First-principles data

| formula | system | theory | remark | result |
|---|---|---|---|---|
| intermediate complex in the ligand exchange ZrCl4 + AlH3 → ZrHCl3 + AlH2Cl in the gas phase | singlet, both breaking and forming bonds present | r2SCAN-D4//ωB97X-D3(BJ) | not checked against measurements | H − H(separated reactants) at 298 K -104.4 kJ/mol |
| CHCHCHC_ad → CCHCHC_ad + H_ad on TiSi2(021) (C49 phase, Si termination, axes b > c > a) | - | r2SCAN+rVV10//rev-vdW-DF2 | not checked against measurements | surface reaction energy ΔE, each adsorbate in its own cell -0.16 eV |
| vacant O site in amorphous Ga–Zn oxide (Ga:Zn = 1:1) | simulation cell of 162 atoms, sample ID 8, Fermi level at the conduction band bottom, energies vs. ½O2 | HSE06 (relaxed in HSE06) | a learned potential made the glass; not checked against measurements | minimum formation energy among the sites for charge +2 2.70 eV; minimum formation energy among the sites for charge 0 2.98 eV |
| amorphous phase of In-Ga-Zn-O with 4:2:3 cation stoichiometry | Zn atom (bonded to 5 O; to 4 O without the defect; 2.02 Å from the defect) at an O vacancy (charge +2; the missing O was bonded to 2 In and 1 Zn; nearest metals Zn at 2.0 Å, In at 2.4 Å, In at 2.6 Å, In at 3.1 Å and Zn at 3.1 Å) | r2SCAN | not checked against measurements; a learned potential made the glass; without the cell's charged background, about 0.2 eV higher per unit of positive charge; with the core hole its sign may differ | initial-state Zn 1s core-level binding energy shift relative to the Zn average in the defect-free film 0.15 eV; change in the atom's initial-state Zn 1s binding energy on introducing the defect 0.26 eV |